First-principles data

| Compound | System | Method | Remark | Energy to move a solute from a substitutional site in bulk WSi2 to the WSi2 fracture surface (negative if bound) [eV] |
|---|---|---|---|---|
| Ti substituting for W at the coincidence interface of tetragonal WSi2(110) with Ti-terminated TiN(111) | one solute atom per 0.71 nm², matched at 4:9 surface cells, rotated by 0.2°, TiN strained by 1.2% and 0.4% | r2SCAN | not checked against measurements; an idealized interface, with no sites tried inside the TiN; the conductor would break within itself first | -0.67 |
| boron on Si sites in the tetragonal WSi2(110) / Ta-terminated WC-type TaN(0001) coincidence interface | areal solute density 1/0.71 nm⁻², commensurate 4:9 surface cells, θ = 0.2°, ε(TaN) = 3.1%, 2.3% | r2SCAN | not checked against measurements; an idealized interface, with no sites tried inside the TaN; the host has moments that may be an artifact; the conductor would break within itself first | 0.02 |